First-principles data

monoclinic LiYO2 in P21/c, holes by r2SCAN with spin–orbit coupling -> highest power factor over relaxation time (300 K) 43 ×10¹⁰ W/(m K² s), highest power factor over relaxation time (600 K) 53 ×10¹⁰ W/(m K² s), highest power factor over relaxation time (900 K) 52 ×10¹⁰ W/(m K² s)
TaCuRb2S4 in Fddd, conduction-band electrons by r2SCAN with spin–orbit coupling -> highest power factor over relaxation time (300 K) 11 ×10¹⁰ W/(m K² s), highest power factor over relaxation time (600 K) 14 ×10¹⁰ W/(m K² s), highest power factor over relaxation time (900 K) 15 ×10¹⁰ W/(m K² s)
Ga3Sr3N5 in P-1, hole-type charge carriers by r2SCAN with spin–orbit coupling -> highest power factor over relaxation time (300 K) 9.2 ×10¹⁰ W/(m K² s), highest power factor over relaxation time (600 K) 16 ×10¹⁰ W/(m K² s), highest power factor over relaxation time (900 K) 20 ×10¹⁰ W/(m K² s)
Nb2S9 in P-1, hole-type charge carriers by HSE06 with spin–orbit coupling -> highest power factor over relaxation time (300 K) 4.6 ×10¹⁰ W/(m K² s), highest power factor over relaxation time (600 K) 4.4 ×10¹⁰ W/(m K² s), highest power factor over relaxation time (900 K) 4.3 ×10¹⁰ W/(m K² s)
RuSr2H6 in Fm-3m, conduction-band electrons by r2SCAN with spin–orbit coupling -> highest power factor over relaxation time (300 K) 11 ×10¹⁰ W/(m K² s), highest power factor over relaxation time (600 K) 30 ×10¹⁰ W/(m K² s), highest power factor over relaxation time (900 K) 50 ×10¹⁰ W/(m K² s)
GaAgTe2 in P-4m2, hole-type charge carriers by HSE06 with spin–orbit coupling -> highest power factor over relaxation time (with a coefficient of at least 100 microvolt per K, 300 K) 3.7 ×10¹⁰ W/(m K² s), highest power factor over relaxation time (with a coefficient of at least 100 microvolt per K, 600 K) 18 ×10¹⁰ W/(m K² s)
BeLiP in P4/nmm, conduction-band electrons by r2SCAN with spin–orbit coupling -> highest power factor over relaxation time (300 K) 17 ×10¹⁰ W/(m K² s), highest power factor over relaxation time (600 K) 53 ×10¹⁰ W/(m K² s), highest power factor over relaxation time (900 K) 92 ×10¹⁰ W/(m K² s)
CaMgNiH4 in P213, electrons by r2SCAN with spin–orbit coupling -> highest power factor over relaxation time (300 K) 25 ×10¹⁰ W/(m K² s), highest power factor over relaxation time (600 K) 44 ×10¹⁰ W/(m K² s), highest power factor over relaxation time (900 K) 50 ×10¹⁰ W/(m K² s)
NaKO in P4/nmm, conduction-band electrons by HSE06 with spin–orbit coupling -> highest power factor over relaxation time (300 K) 2.6 ×10¹⁰ W/(m K² s), highest power factor over relaxation time (600 K) 7.1 ×10¹⁰ W/(m K² s), highest power factor over relaxation time (900 K) 13 ×10¹⁰ W/(m K² s)
BiCuOS in P4/nmm, electrons by HSE06 with spin–orbit coupling -> highest power factor over relaxation time (300 K) 7.0 ×10¹⁰ W/(m K² s), highest power factor over relaxation time (600 K) 25 ×10¹⁰ W/(m K² s), highest power factor over relaxation time (900 K) 47 ×10¹⁰ W/(m K² s)
Ni4Zr3Ge4 in Immm, conduction-band electrons by HSE06 with spin–orbit coupling -> highest power factor over relaxation time (300 K) 0.018 ×10¹⁰ W/(m K² s)
YPSe4 in P-1, hole-type charge carriers by HSE06 with spin–orbit coupling -> highest power factor over relaxation time (300 K) 13 ×10¹⁰ W/(m K² s), highest power factor over relaxation time (600 K) 20 ×10¹⁰ W/(m K² s), highest power factor over relaxation time (900 K) 25 ×10¹⁰ W/(m K² s)
In2MgO4 in P4122, hole-type charge carriers by r2SCAN with spin–orbit coupling -> highest power factor over relaxation time (300 K) 20 ×10¹⁰ W/(m K² s), highest power factor over relaxation time (600 K) 26 ×10¹⁰ W/(m K² s), highest power factor over relaxation time (900 K) 26 ×10¹⁰ W/(m K² s)
Sr6ScGaB6O18 in R-3, conduction-band electrons by r2SCAN with spin–orbit coupling (remark: The electrons are so heavy that they may hop rather than move in bands, which the calculation assumes) -> highest power factor over relaxation time (300 K) 1.7 ×10¹⁰ W/(m K² s), highest power factor over relaxation time (600 K) 1.1 ×10¹⁰ W/(m K² s), highest power factor over relaxation time (900 K) 1.1 ×10¹⁰ W/(m K² s)
TiGeTe4 in Cmc21, hole-type charge carriers by r2SCAN with spin–orbit coupling (remark: The undoped crystal's own electrons and holes change the coefficient by 10 μV/K or more up to 10¹⁸ per cm³ at 300 K, up to 10¹⁹ at 600 K and up to 10²⁰ at 900 K, and the second set's often at heavier doping and lower temperature too. Those values hang on the gap, and on giving electrons and holes the same relaxation time. r2SCAN usually makes a gap too narrow. HSE06 gives these bands a gap of 0.61 eV) -> highest power factor over relaxation time (with a coefficient of at least 100 microvolt per K, 300 K) 4.3 ×10¹⁰ W/(m K² s)
V2SrO2F8 in C2/m, hole-type charge carriers by HSE06 with spin–orbit coupling (remark: The holes are so heavy that they may hop rather than move in bands, which the calculation assumes) -> highest power factor over relaxation time (300 K) 23 ×10¹⁰ W/(m K² s), highest power factor over relaxation time (600 K) 26 ×10¹⁰ W/(m K² s), highest power factor over relaxation time (900 K) 24 ×10¹⁰ W/(m K² s)
GaYBa2Te5 in Cmc21, conduction-band electrons by HSE06 with spin–orbit coupling -> highest power factor over relaxation time (with a coefficient of at least 100 microvolt per K, 300 K) 4.0 ×10¹⁰ W/(m K² s)
In2Te3 in Cc, conduction-band electrons by HSE06 with spin–orbit coupling -> highest power factor over relaxation time (with a coefficient of at least 100 microvolt per K, 300 K) 1.5 ×10¹⁰ W/(m K² s)
Au2Ba5O8 in I4/mmm, hole-type charge carriers by HSE06 with spin–orbit coupling -> highest power factor over relaxation time (300 K) 8.9 ×10¹⁰ W/(m K² s), highest power factor over relaxation time (600 K) 21 ×10¹⁰ W/(m K² s), highest power factor over relaxation time (900 K) 27 ×10¹⁰ W/(m K² s)
HfS2 in P63/mmc, hole-type charge carriers by r2SCAN with spin–orbit coupling (remark: The undoped crystal's own electrons and holes change the coefficient by 10 μV/K or more up to 10¹⁸ per cm³ at 900 K, and the second set's often at heavier doping and lower temperature too. Those values hang on the gap, and on giving electrons and holes the same relaxation time. r2SCAN usually makes a gap too narrow. HSE06 gives these bands a gap of 1.82 eV) -> highest power factor over relaxation time (300 K) 27 ×10¹⁰ W/(m K² s), highest power factor over relaxation time (600 K) 51 ×10¹⁰ W/(m K² s), highest power factor over relaxation time (900 K) 72 ×10¹⁰ W/(m K² s)
ZrNa2Se3 in C2/m, hole-type charge carriers by r2SCAN with spin–orbit coupling -> highest power factor over relaxation time (300 K) 5.2 ×10¹⁰ W/(m K² s), highest power factor over relaxation time (600 K) 18 ×10¹⁰ W/(m K² s), highest power factor over relaxation time (900 K) 30 ×10¹⁰ W/(m K² s)
Bi2Ba2O2Se3 in C2/m, hole-type charge carriers by r2SCAN with spin–orbit coupling (remark: The undoped crystal's own electrons and holes change the coefficient by 10 μV/K or more up to 10¹⁸ per cm³ at 900 K, and the second set's often at heavier doping and lower temperature too. Those values hang on the gap, and on giving electrons and holes the same relaxation time. r2SCAN usually makes a gap too narrow. HSE06 gives these bands a gap of 1.42 eV) -> highest power factor over relaxation time (300 K) 10 ×10¹⁰ W/(m K² s), highest power factor over relaxation time (600 K) 28 ×10¹⁰ W/(m K² s), highest power factor over relaxation time (900 K) 42 ×10¹⁰ W/(m K² s)
ZrHfO4 in P4/nbm, hole-type charge carriers by r2SCAN with spin–orbit coupling -> highest power factor over relaxation time (300 K) 60 ×10¹⁰ W/(m K² s), highest power factor over relaxation time (600 K) 100 ×10¹⁰ W/(m K² s), highest power factor over relaxation time (900 K) 120 ×10¹⁰ W/(m K² s)
SmOCl in P4/nmm, electrons by HSE06 -> highest power factor over relaxation time (with a coefficient of at least 100 microvolt per K, 300 K) 3.0 ×10¹⁰ W/(m K² s), highest power factor over relaxation time (with a coefficient of at least 100 microvolt per K, 600 K) 8.7 ×10¹⁰ W/(m K² s)
WSnO4 in P21/c, conduction-band electrons by HSE06 with spin–orbit coupling -> highest power factor over relaxation time (300 K) 8.2 ×10¹⁰ W/(m K² s), highest power factor over relaxation time (600 K) 12 ×10¹⁰ W/(m K² s), highest power factor over relaxation time (900 K) 15 ×10¹⁰ W/(m K² s)
Ca10(PO4)6Se in P-3, holes by HSE06 with spin–orbit coupling (remark: The holes are so heavy that they may hop rather than move in bands, which the calculation assumes) -> highest power factor over relaxation time (300 K) 1.5 ×10¹⁰ W/(m K² s), highest power factor over relaxation time (600 K) 0.97 ×10¹⁰ W/(m K² s), highest power factor over relaxation time (900 K) 0.78 ×10¹⁰ W/(m K² s)
HfAgF5 in Immm, hole-type charge carriers by r2SCAN with spin–orbit coupling -> highest power factor over relaxation time (300 K) 23 ×10¹⁰ W/(m K² s), highest power factor over relaxation time (600 K) 26 ×10¹⁰ W/(m K² s), highest power factor over relaxation time (900 K) 22 ×10¹⁰ W/(m K² s)
Ta2SnO6 in C2/m, conduction-band electrons by HSE06 with spin–orbit coupling -> highest power factor over relaxation time (300 K) 11 ×10¹⁰ W/(m K² s), highest power factor over relaxation time (600 K) 23 ×10¹⁰ W/(m K² s), highest power factor over relaxation time (900 K) 33 ×10¹⁰ W/(m K² s)
RbOH in Cmc21, conduction-band electrons by r2SCAN with spin–orbit coupling -> highest power factor over relaxation time (300 K) 2.7 ×10¹⁰ W/(m K² s), highest power factor over relaxation time (600 K) 7.4 ×10¹⁰ W/(m K² s), highest power factor over relaxation time (900 K) 13 ×10¹⁰ W/(m K² s)
SnHgAg2Te3S in Cm, hole-type charge carriers by HSE06 with spin–orbit coupling -> highest power factor over relaxation time (with a coefficient of at least 100 microvolt per K, 300 K) 4.1 ×10¹⁰ W/(m K² s), highest power factor over relaxation time (with a coefficient of at least 100 microvolt per K, 600 K) 32 ×10¹⁰ W/(m K² s)
LiBiO2 in Ibam, electrons by r2SCAN with spin–orbit coupling -> highest power factor over relaxation time (300 K) 16 ×10¹⁰ W/(m K² s), highest power factor over relaxation time (600 K) 43 ×10¹⁰ W/(m K² s), highest power factor over relaxation time (900 K) 68 ×10¹⁰ W/(m K² s)
WO3 in Im-3, holes by HSE06 with spin–orbit coupling -> highest power factor over relaxation time (300 K) 36 ×10¹⁰ W/(m K² s), highest power factor over relaxation time (600 K) 58 ×10¹⁰ W/(m K² s), highest power factor over relaxation time (900 K) 72 ×10¹⁰ W/(m K² s)